crystalline AgRe/amorphous HfO₂ interface by r²SCAN with HSE06 band edges (remark: a learned potential made the glass; doubtful) => p-type SBH 3.724 eV